DFT results

Q: What does PBE give for Sc8P3I3 (C2/m) (remark: without LO-TO splitting)?
A: The highest-frequency Γ mode without LO–TO splitting is 317 cm-1.

Q: What does LDA give for Pb3Si (P-6m2) (remark: doubtful: it includes the strain energy of another functional's geometry)?
A: The formation energy from the elements is 0.31 eV per atom.

Task: estimate the r²SCAN result for CsCu2Cl3 (Cmcm) (+4.5% biaxial strain in the (001) plane).
Answer: effective mass of electrons 0.44 m₀

Q: What does LDA give for wurtzite InSb (remark: doubtful)?
A: The second-order elastic constant C44 is 17.32 GPa, the VRH Poisson's ratio is 0.311, the Vickers hardness HV from an empirical formula is 3.084 GPa, the longitudinal wave speed cL in a polycrystal is 3.575 km s⁻¹, the isotropic aggregate VS is 1.874 km s⁻¹ and the Debye temperature ΘD from the average sound velocity is 193.1 K.
When InSb (F-43m) is measured, the Knoop hardness is 2.2 GPa, the longitudinal speed of sound is 3.4 km/s, the transverse speed of sound is 1.91 km/s (293 K) and the Debye temperature is 202 K. When InSb (sphalerite, F-43m) is measured, the Poisson's ratio is 0.27.